DFT results

ordered In0.25Al0.75P [P3m1, trigonal], +3% equibiaxial strain in (11-20), other strain components zero by PBE → theoretical Eg^dir 1.366 eV
ordered Ge0.75Si0.25 [P-4m2, tetragonal], uniaxial ε_[001] = +2%, ε⊥ = 0 by Tersoff (force field) (remark: without LO-TO splitting) → highest optical phonon frequency at Γ 418 cm⁻¹
AlCu [P-6m2], +2.4% biaxial strain in the (0001) plane, other dimensions held by PBEsol+D3(BJ)-ATM (remark: without LO-TO splitting) → highest optical phonon frequency at Γ 312 cm⁻¹
Ir-Sn compound Ir5Sn7 [I4mm, tetragonal], -4.5% equibiaxial strain in (001) by PBE → volume 19.4 Å^3/atom
ordered Sn0.6Ge0.4 [P4/mbm, tetragonal] by TPSS → volume 24.0 Å^3/atom
GeBi2Ga2S7 [P-3m1, trigonal] by rVV10 → mass density 5.200 g/cm^3, average nearest-neighbor distance 2.652 Å, lattice constant a 3.844 Å, lattice parameter c 21.32 Å, average distance from the S site to its first coordination shell 2.735 Å
MnCl2 [R-3m], on the lattice of NiCl2 by LDA → magnetic moment 1.67 μB/atom
Ni-Pt-Mn compound Ni9Pt2Mn [P4/mmm, tetragonal] by PBE → mass density 11.27 g/cm^3, average nearest-neighbor distance 2.546 Å, lattice constant a 3.627 Å, lattice parameter c 10.91 Å, mean Mn-site bond distance (CN = 12) 2.540 Å